Simulation summary

Within DFT-LDA, Pd5AgS (space group P4/mmm) is found to have a heat of formation of -0.17 eV/atom.

Within r²SCAN, Os3Al (space group Fm-3m) is found to have a lowest ω_opt(Γ) (< 0 if imaginary) of 163.8 cm⁻¹.

Within DFT-LDA, ScInGaAl3P6 (space group P3) is found to have a directional harmonic mean hole mass ⟨1/m_h*⟩⁻¹ of 0.750 mₑ and an alloy formation enthalpy from the P31m parent compounds In2GaAl3P6 and Sc2GaAl3P6 of 2.408 meV atom⁻¹.

ScCuO2 (space group P-42_1m) was studied in HSE, where its lowest ω_opt(Γ) (< 0 if imaginary) equals 37.04 cm⁻¹.

Within r²SCAN, LuTi2Ga4 (space group I4/mmm) (uniaxial strain ε = +2.4% along [001]) (remark: without LO-TO splitting) is found to have a top zone-centre optical mode of 293 cm⁻¹.

Li3HF2 (space group P-3m1) was studied in LAK (remark: doubtful: it includes the strain energy of another functional's geometry), where its heat of formation equals -2.36 eV/atom.

Within MACE-MPA-0 (machine-learned potential), Ru4NiAu (space group P4/mmm) is found to have a lowest ω_opt(Γ) (< 0 if imaginary) of 62.33 cm⁻¹.

Mg2CdZnSe4 (space group P3m1) was studied in GGA-PBEsol, where its directional harmonic mean hole mass ⟨1/m_h*⟩⁻¹ equals 0.388 mₑ, its G_VRH equals 16.16 GPa, its Young's modulus E in the Hill approximation equals 43.90 GPa, its stiffness matrix element C11 equals 73.98 GPa and its stiffness matrix element C12 equals 42.07 GPa.